Relaxed structures from a DFT study of In on B's site at the B core of the 30° Shockley partial in BP (F-43m)

They can include metastable forms and reference structures, such as a clean host or a free molecule. Learned potentials proposed many of the starting structures, and made any amorphous part.

The defect in the dipole's cell (B287InP288, charge +2), relaxed in r2SCAN:
576
Lattice="17.1489 -15.7539 0.7958 16.2748 15.7539 -0.6512 0 0 12.8304" pbc="T T T"
P 10.004 7.536 -0.257
B 11.88 8.179 -0.163
B 22.994 8.191 -0.193
B 13.816 2.939 -0.051
P 13.77 4.904 -0.107
P 19.334 4.909 -0.084
B 15.624 5.557 -0.086
B 21.172 5.572 -0.124
P 15.61 7.522 -0.099
P 21.155 7.525 -0.134
B 17.463 8.174 -0.093
P 17.473 10.139 -0.071
P 11.907 10.157 -0.149
B 13.779 10.803 -0.084
B 19.322 10.79 -0.088
P 17.54 2.288 -0.017
B 19.375 2.948 -0.041
P 13.837 12.773 -0.011
P 19.351 12.753 -0.035
B 15.704 13.431 0.009
P 10.333 -0.367 0.145
P 15.786 -0.334 0.083
B 12.125 0.313 0.073
B 17.615 0.323 0.063
B 10.366 -2.344 0.243
B 21.441 -2.283 0.197
P 24.915 -2.975 0.287
B 8.578 -5.026 0.381
B 25.218 -4.93 0.411
P 8.58 -3.114 0.375
P 6.72 -5.628 0.47
B 4.912 -2.347 0.573
In 27.107 -2.233 0.699
P 4.962 -0.352 0.704
B 3.18 0.334 0.788
P 32.976 -0.334 0.93
B 31.161 0.338 0.982
P 3.367 2.31 0.961
B 5.266 2.951 1.032
P 5.303 4.92 1.1
P 27.414 0.037 1.215
B 27.605 3.047 1.253
P 27.623 4.986 1.275
B 7.187 5.548 1.253
B 9.067 8.211 1.312
P 9.143 2.24 1.428
P 25.748 2.46 1.435
P 10.961 4.899 1.417
B 23.933 5.614 1.382
P 23.922 7.553 1.385
B 11.001 2.927 1.486
B 22.139 2.968 1.506
P 16.559 4.904 1.528
P 22.104 4.927 1.468
B 12.825 5.554 1.477
B 18.405 5.559 1.519
P 12.817 7.525 1.459
P 18.388 7.519 1.507
B 14.68 8.177 1.499
B 20.233 8.173 1.481
P 14.699 10.147 1.525
P 20.234 10.128 1.498
B 16.559 10.8 1.542
P 7.675 -0.541 1.598
B 20.398 0.332 1.638
P 14.76 2.285 1.577
P 20.313 2.296 1.564
B 16.604 2.941 1.575
P 16.607 12.767 1.607
B 18.459 13.426 1.594
P 13.022 -0.343 1.711
P 18.567 -0.33 1.669
P 24.072 -0.266 1.658
B 9.384 0.292 1.715
B 14.852 0.321 1.679
P 14.974 -13.423 1.769
B 16.829 -12.77 1.754
P 16.871 -10.802 1.814
B 18.729 -10.156 1.827
P 18.741 -8.188 1.85
B 15.036 -7.527 1.849
P 15.017 -5.567 1.835
B 16.861 -4.914 1.822
P 11.286 -2.978 1.849
P 16.812 -2.951 1.774
B 13.109 -2.307 1.789
B 18.652 -2.295 1.77
B 13.192 -10.131 1.865
P 13.192 -8.177 1.88
B 20.601 -7.542 1.887
P 20.588 -5.569 1.869
B 11.319 -4.938 1.89
B 22.446 -4.909 1.923
P 22.365 -2.929 1.878
B 24.194 -2.238 1.908
P 24.347 -8.216 2.022
B 9.497 -7.561 1.975
P 9.489 -5.619 1.978
B 7.651 -2.436 1.966
B 25.728 0.614 2.033
P 26.224 -5.545 2.081
B 5.801 -4.981 2.096
P 5.814 -3.037 2.128
B 28.138 -4.959 2.263
B 6.03 0.296 2.278
B 30.143 -2.306 2.44
P 2.276 -0.341 2.375
B 0.46 0.335 2.424
P 28.345 -3.023 2.575
P 30.266 -0.314 2.587
P 6.215 2.259 2.628
B 28.515 0.432 2.722
P 28.537 2.403 2.829
B 8.131 2.866 2.94
P 8.132 4.867 2.9
B 26.698 5.628 2.899
B 24.828 3.144 3.008
P 24.835 5.039 2.99
B 10.004 5.544 2.987
P 10.005 7.534 2.953
B 23.001 8.184 3.016
P 11.958 2.275 3.137
P 23.051 2.34 3.119
P 13.768 4.902 3.1
P 19.339 4.908 3.122
B 15.623 5.556 3.121
B 21.178 5.57 3.083
P 15.611 7.522 3.108
P 21.159 7.525 3.073
B 11.884 8.162 3.056
B 17.465 8.175 3.114
P 11.909 10.135 3.085
P 17.477 10.14 3.136
B 13.781 10.802 3.133
B 19.329 10.794 3.119
B 23.085 0.356 3.214
P 17.547 2.288 3.189
B 13.811 2.936 3.158
B 19.382 2.946 3.166
P 13.877 12.776 3.237
P 19.368 12.759 3.17
B 15.724 13.433 3.241
P 17.734 -13.434 3.348
P 15.802 -0.333 3.287
P 21.293 -0.316 3.278
B 12.065 0.312 3.302
B 17.634 0.324 3.266
B 19.604 -12.775 3.367
B 14.093 -12.733 3.403
P 19.653 -10.809 3.432
B 15.959 -10.138 3.429
P 15.963 -8.177 3.449
P 17.795 -5.567 3.436
B 14.088 -4.919 3.439
P 14.044 -2.957 3.394
P 19.584 -2.949 3.406
B 15.877 -2.298 3.367
B 21.416 -2.281 3.43
P 10.231 -0.374 3.374
P 14.114 -10.779 3.453
B 21.526 -10.167 3.489
P 21.543 -8.191 3.506
B 12.266 -7.533 3.495
B 17.813 -7.53 3.45
P 12.251 -5.579 3.483
B 19.645 -4.915 3.454
B 10.351 -2.33 3.455
P 10.426 -8.19 3.558
B 23.414 -7.54 3.594
P 23.415 -5.551 3.558
B 8.554 -4.96 3.594
B 25.292 -4.872 3.643
P 8.54 -3 3.591
P 25.309 -2.877 3.586
P 6.718 -5.622 3.679
B 4.945 -2.349 3.778
P 5.083 -0.371 3.886
B 25.793 0.556 3.9
B 27.258 -2.252 3.976
B 3.254 0.325 3.967
P 27.484 -0.27 4.22
P 32.963 -0.332 4.166
B 31.145 0.347 4.224
P 3.381 2.305 4.16
B 5.274 2.943 4.229
P 5.31 4.918 4.303
B 27.615 3.06 4.44
P 25.792 2.413 4.501
P 27.624 4.992 4.48
B 7.19 5.548 4.458
B 9.069 8.209 4.523
P 9.117 2.229 4.644
P 10.956 4.891 4.627
B 23.929 5.621 4.622
P 23.92 7.558 4.613
B 10.988 2.917 4.696
B 22.133 2.971 4.727
P 16.561 4.904 4.733
P 22.101 4.93 4.686
B 12.824 5.543 4.687
B 18.406 5.558 4.724
P 12.819 7.514 4.669
P 18.388 7.518 4.713
B 14.682 8.171 4.708
B 20.232 8.171 4.687
P 14.703 10.141 4.735
P 20.233 10.125 4.707
P 24.174 -0.264 4.76
P 14.764 2.283 4.78
P 20.308 2.298 4.782
B 16.605 2.94 4.78
B 16.564 10.797 4.75
P 16.625 12.765 4.819
B 18.474 13.425 4.802
P 13.039 -0.342 4.899
P 18.557 -0.33 4.895
B 14.862 0.32 4.872
B 20.382 0.334 4.87
P 14.977 -13.42 4.987
B 16.831 -12.765 4.968
P 16.872 -10.8 5.024
B 18.731 -10.15 5.037
P 15.016 -5.567 5.045
B 16.86 -4.914 5.032
P 11.289 -2.979 5.049
P 16.808 -2.951 4.987
B 13.111 -2.307 4.99
B 18.645 -2.295 4.984
B 9.275 0.279 4.984
B 13.193 -10.128 5.072
P 13.193 -8.175 5.089
P 18.745 -8.183 5.058
B 15.036 -7.526 5.057
B 20.608 -7.533 5.095
P 20.599 -5.561 5.074
B 11.32 -4.938 5.092
B 22.463 -4.897 5.127
P 22.431 -2.92 5.055
B 24.303 -2.222 5.09
P 24.352 -8.213 5.229
B 9.497 -7.559 5.174
P 9.49 -5.619 5.168
P 26.23 -5.551 5.294
B 5.797 -4.985 5.309
B 7.627 -2.43 5.262
P 5.803 -3.044 5.354
B 28.112 -4.922 5.458
P 28.157 -2.935 5.576
B 30.056 -2.302 5.616
P 2.308 -0.342 5.562
B 0.491 0.337 5.617
B 5.916 0.315 5.551
P 7.615 -0.537 5.665
P 30.168 -0.315 5.808
P 6.191 2.272 5.849
B 28.32 0.372 5.901
P 28.474 2.351 6.015
P 8.127 4.871 6.109
B 26.702 5.618 6.106
B 8.121 2.875 6.151
B 24.9 2.972 6.194
P 24.87 4.944 6.189
B 10.003 5.543 6.194
P 10.005 7.531 6.158
B 22.993 8.193 6.226
P 11.968 2.274 6.34
P 23.079 2.316 6.318
P 13.773 4.895 6.305
P 19.333 4.91 6.331
B 15.626 5.553 6.328
B 21.17 5.573 6.292
P 15.614 7.518 6.315
P 21.155 7.526 6.282
B 11.88 8.175 6.25
B 17.466 8.172 6.321
P 17.478 10.135 6.344
P 11.9 10.154 6.269
B 13.774 10.804 6.331
B 19.326 10.79 6.327
B 23.22 0.36 6.396
P 17.539 2.288 6.398
B 13.818 2.933 6.362
B 19.373 2.949 6.375
P 13.834 12.775 6.408
P 19.362 12.753 6.381
B 15.706 13.432 6.427
P 15.784 -0.334 6.498
P 21.369 -0.318 6.464
B 12.125 0.312 6.488
B 17.613 0.324 6.477
P 17.745 -13.433 6.552
B 14.057 -12.761 6.609
B 19.613 -12.776 6.57
P 19.657 -10.81 6.636
B 15.95 -10.148 6.636
P 17.798 -5.566 6.641
B 14.082 -4.919 6.647
P 14.036 -2.957 6.602
P 19.606 -2.946 6.601
B 15.866 -2.298 6.575
B 21.461 -2.281 6.616
P 10.332 -0.368 6.56
P 14.098 -10.796 6.66
B 21.529 -10.169 6.694
P 15.96 -8.183 6.656
P 21.545 -8.192 6.712
B 12.262 -7.535 6.704
B 17.813 -7.532 6.657
P 12.245 -5.579 6.692
B 19.651 -4.913 6.658
B 10.366 -2.344 6.659
P 10.419 -8.19 6.767
B 23.415 -7.54 6.8
P 23.415 -5.551 6.765
B 8.578 -5.024 6.798
B 25.286 -4.868 6.85
P 8.58 -3.114 6.791
P 25.29 -2.863 6.804
P 6.72 -5.626 6.887
B 4.918 -2.346 6.988
B 27.209 -2.251 7.138
P 4.964 -0.352 7.12
B 3.183 0.335 7.205
P 32.975 -0.334 7.346
B 31.158 0.34 7.397
P 3.369 2.311 7.376
B 5.267 2.951 7.447
P 27.367 -0.284 7.523
P 5.305 4.921 7.515
B 27.6 3.027 7.661
P 27.619 4.971 7.687
B 7.187 5.548 7.667
B 9.068 8.203 7.727
P 9.143 2.238 7.843
P 25.769 2.395 7.84
P 10.962 4.894 7.831
B 23.933 5.611 7.799
P 23.922 7.551 7.803
B 11 2.924 7.9
B 22.138 2.968 7.921
P 16.559 4.903 7.943
P 22.103 4.927 7.883
B 12.829 5.543 7.885
B 18.404 5.559 7.934
P 12.823 7.506 7.861
P 18.389 7.519 7.923
B 14.682 8.171 7.91
B 20.233 8.173 7.897
P 14.702 10.141 7.934
P 20.236 10.128 7.914
P 7.676 -0.542 8.014
B 20.395 0.334 8.05
P 14.76 2.284 7.993
P 20.312 2.297 7.978
B 16.603 2.94 7.991
B 16.562 10.797 7.953
P 16.621 12.765 8.011
B 18.468 13.425 8.004
P 13.021 -0.343 8.126
P 18.564 -0.33 8.082
P 24.069 -0.277 8.078
B 9.384 0.291 8.13
B 14.851 0.321 8.094
P 14.975 -13.429 8.183
B 16.829 -12.769 8.169
P 16.87 -10.804 8.229
B 18.73 -10.155 8.242
P 15.015 -5.57 8.249
B 16.858 -4.916 8.235
P 16.807 -2.952 8.184
B 13.107 -2.307 8.204
B 18.644 -2.295 8.176
B 13.187 -10.138 8.28
P 13.189 -8.182 8.295
P 18.743 -8.187 8.264
B 15.033 -7.53 8.263
B 20.605 -7.538 8.301
P 20.593 -5.567 8.28
B 11.318 -4.938 8.306
B 22.453 -4.906 8.333
P 11.285 -2.978 8.265
P 22.414 -2.933 8.263
B 24.27 -2.237 8.315
P 24.351 -8.216 8.437
B 9.496 -7.559 8.392
P 9.489 -5.618 8.395
B 7.653 -2.436 8.382
B 25.758 0.53 8.413
P 26.23 -5.559 8.494
B 5.802 -4.98 8.512
P 5.816 -3.036 8.545
B 28.116 -4.935 8.65
P 28.157 -2.952 8.699
B 6.031 0.296 8.694
B 30.067 -2.313 8.806
P 2.275 -0.342 8.789
B 0.458 0.335 8.838
P 30.247 -0.333 8.984
P 6.215 2.258 9.043
B 28.466 0.339 9.072
P 28.516 2.335 9.209
P 8.131 4.864 9.314
B 26.697 5.619 9.308
B 8.131 2.864 9.354
B 24.839 3.109 9.406
P 24.839 5.013 9.397
B 10.003 5.539 9.4
P 10.005 7.526 9.362
B 11.888 8.148 9.439
B 23 8.184 9.431
P 11.913 10.104 9.448
P 23.05 2.333 9.528
P 13.768 4.901 9.515
P 19.338 4.908 9.538
B 15.623 5.556 9.537
B 21.177 5.57 9.498
P 15.611 7.522 9.522
P 21.158 7.525 9.489
B 17.464 8.175 9.529
B 13.779 10.794 9.535
B 19.329 10.794 9.533
B 23.074 0.355 9.623
P 11.958 2.274 9.553
P 17.546 2.288 9.605
B 13.811 2.936 9.573
B 19.381 2.946 9.58
P 17.477 10.14 9.55
P 13.87 12.772 9.592
P 19.368 12.758 9.584
B 15.722 13.428 9.62
P 15.801 -0.333 9.702
P 21.286 -0.319 9.686
B 12.065 0.312 9.718
B 17.633 0.324 9.681
P 17.733 -13.435 9.761
B 14.076 -12.76 9.811
B 19.604 -12.776 9.782
P 19.651 -10.811 9.846
B 15.951 -10.148 9.842
P 17.791 -5.571 9.847
P 14.044 -2.958 9.808
P 19.576 -2.953 9.797
B 15.876 -2.298 9.781
B 21.404 -2.286 9.804
P 10.231 -0.374 9.79
P 14.103 -10.798 9.864
B 21.524 -10.169 9.903
P 15.959 -8.185 9.862
P 21.54 -8.195 9.92
B 12.265 -7.536 9.909
B 17.809 -7.535 9.863
P 12.25 -5.581 9.898
B 14.087 -4.92 9.854
B 19.64 -4.919 9.862
B 10.351 -2.329 9.871
P 10.425 -8.196 9.971
B 23.411 -7.546 10.007
P 23.408 -5.56 9.968
B 8.554 -4.96 10.011
B 25.282 -4.884 10.047
P 8.541 -2.999 10.007
P 25.283 -2.889 9.996
P 6.718 -5.622 10.095
B 4.945 -2.349 10.194
B 27.235 -2.279 10.266
P 5.083 -0.371 10.301
B 25.789 0.515 10.3
B 3.253 0.323 10.382
P 27.475 -0.306 10.624
P 32.953 -0.338 10.571
B 31.131 0.337 10.628
P 3.379 2.303 10.575
B 5.272 2.941 10.643
P 5.307 4.914 10.718
B 27.61 3.034 10.83
P 25.79 2.382 10.909
P 27.622 4.975 10.883
B 7.187 5.542 10.871
B 9.064 8.199 10.934
P 10.955 4.893 11.042
B 23.931 5.613 11.027
P 23.922 7.552 11.023
P 9.117 2.23 11.06
B 10.988 2.918 11.111
B 22.134 2.969 11.138
P 16.56 4.904 11.149
P 22.101 4.927 11.099
B 12.823 5.549 11.1
B 18.405 5.558 11.14
P 12.817 7.52 11.076
P 18.387 7.519 11.129
B 14.68 8.173 11.121
B 20.231 8.171 11.103
P 14.701 10.143 11.143
P 20.231 10.125 11.122
P 24.148 -0.278 11.164
P 14.763 2.285 11.197
P 20.309 2.296 11.194
B 16.605 2.941 11.196
B 16.561 10.797 11.162
P 16.612 12.765 11.22
B 18.465 13.424 11.212
P 13.039 -0.342 11.315
P 18.556 -0.331 11.308
B 14.862 0.321 11.288
B 20.38 0.332 11.282
P 14.97 -13.429 11.395
B 16.825 -12.77 11.38
P 16.867 -10.805 11.437
B 16.859 -4.916 11.445
P 16.809 -2.952 11.397
P 22.35 -2.937 11.425
B 13.112 -2.307 11.406
B 18.647 -2.296 11.391
B 24.169 -2.25 11.431
B 9.275 0.28 11.399
B 18.726 -10.156 11.45
B 13.189 -10.137 11.483
P 13.191 -8.181 11.501
P 18.739 -8.19 11.471
B 15.034 -7.53 11.471
B 20.598 -7.544 11.508
P 15.016 -5.569 11.458
P 20.583 -5.574 11.484
B 11.32 -4.939 11.506
B 22.438 -4.916 11.531
P 11.29 -2.979 11.464
P 24.345 -8.223 11.643
B 9.497 -7.562 11.586
P 9.491 -5.621 11.582
P 26.22 -5.565 11.694
B 5.796 -4.985 11.724
P 28.305 -3.083 11.694
B 7.625 -2.429 11.678
B 28.138 -5.006 11.814
P 5.801 -3.044 11.77
B 30.107 -2.32 11.98
P 2.303 -0.343 11.975
B 0.484 0.332 12.026
B 5.915 0.314 11.967
P 7.614 -0.537 12.08
P 30.166 -0.324 12.218
B 28.333 0.4 12.306
P 6.19 2.272 12.265
P 28.487 2.38 12.415
P 8.127 4.872 12.525
B 26.703 5.611 12.514
B 8.121 2.875 12.567
B 24.894 2.975 12.601
P 24.868 4.945 12.596
B 10.002 5.546 12.61
P 23.077 2.315 12.73
B 23.215 0.359 12.808
P 11.968 2.276 12.756
P 21.364 -0.319 12.878
P 17.74 -13.438 12.965
B 14.064 -12.754 13.019
B 19.607 -12.782 12.984
P 14.039 -2.957 13.017
P 19.596 -2.948 13.016
B 15.872 -2.299 12.99
P 14.101 -10.791 13.073
P 19.65 -10.818 13.051
B 21.519 -10.182 13.108
B 15.951 -10.146 13.051
P 15.96 -8.182 13.071
P 21.529 -8.212 13.126
B 12.263 -7.537 13.117
B 17.812 -7.534 13.072
P 12.246 -5.58 13.106
P 17.796 -5.568 13.057
B 14.083 -4.92 13.062
B 19.647 -4.916 13.073
P 10.421 -8.194 13.178
B 23.389 -7.574 13.215
P 23.373 -5.604 13.176
